DFT results

DD-r2SCAN predicts that a F interstitial paired with antisite Si on the C sublattice in 4H-silicon carbide in No. 186 (C k-site, spin moment 1 μB at q = +2, 0 μB at q = +1, not the ground-state structure at q = +1 but a metastable one) (remark: one charge is never the lowest (negative U); such values missed their lab check) has an emission width at 0 K (electron capture at charge +2) of 0.50 eV.
r2SCAN gives substitutional Tc on the Zr site in baddeleyite (zirconia) (spin state with total moment 1 μB for defect charge +2 and 2 μB for defect charge +1) (remark: such values missed their lab check) an emission width at 0 K (electron capture at charge +2) of 0.52 eV.
HSE06 gives a N interstitial paired with substitutional Ti on the Hf site in monoclinic hafnium oxide (spin state with total moment 1 μB for defect charge 0 and 0 μB for defect charge -1) (remark: one charge is never the lowest (negative U); the host also self-traps holes; such values missed their lab check) an emission width at 0 K (hole capture at charge -1) of 0.56 eV.
HSE06 predicts that an O vacancy defect paired with substitutional Ga on the Al site in corundum (alumina) (spin state with total moment 1 μB for defect charge +1 and 0 μB for defect charge 0) (remark: one charge is never the lowest (negative U); such values missed their lab check) has an emission width at 0 K (electron capture at charge +1) of 0.65 eV and an emission width at 0 K (hole capture at charge 0) of 0.64 eV.
HISS predicts that a F interstitial paired with a substitutional Ge impurity in silicon (Si) (N↑ − N↓ equivalent to 1 μB at q = 0 and 0 μB at q = -1, higher-lying local minimum at q = -1) (remark: one charge is never the lowest (negative U); it has rearranged away from the named sites; the pair isn't bound at some charges; one charge would lose its carrier to a band; such values missed their lab check) has an emission width at 0 K (hole capture at charge -1) of 0.15 eV.
HISS predicts that substitutional Ti on the Ga site in gallium phosphide (GaP) (spin state with total moment 1 μB for defect charge 0 and 2 μB for defect charge -1) (remark: such values missed their lab check) has an emission width at 0 K (electron capture at charge 0) of 0.14 eV and an emission width at 0 K (hole capture at charge -1) of 0.15 eV.
r2SCAN predicts that Re on Al's site in wurtzite AlN in P63mc (net spin 5 μB at charge -1 and 4 μB at charge -2, in a metastable form at charge -2) (remark: such values missed their lab check) has an emission width at 0 K (hole capture at charge -2) of 0.44 eV.
HISS predicts that Rh on Ti's site in rutile TiO2 in P42/mnm (net spin 1 μB at charge 0 and 0 μB at charge -1) (remark: depends on the cell's size; the host also self-traps holes; such values missed their lab check) has an emission width at 0 K (hole capture at charge -1) of 0.54 eV.
HSE06 predicts that substitutional Bi on the Y site in cubic yttrium oxide (at the Y site with 6 O neighbors (average distance 2.28 Å), spin moment 0 μB in the 0 charge state and 1 μB in the -1 charge state) (remark: one charge is never the lowest (negative U); the host also self-traps holes; such values missed their lab check) has an emission width at 0 K (hole capture at charge -1) of 0.48 eV.
HSE06 gives a substitutional Se impurity in cubic diamond (carbon) (N↑ − N↓ equivalent to 1 μB at q = -1 and 0 μB at q = -2, higher-lying local minimum at q = -1) (remark: such values missed their lab check) an emission width at 0 K (hole capture at charge -2) of 0.23 eV.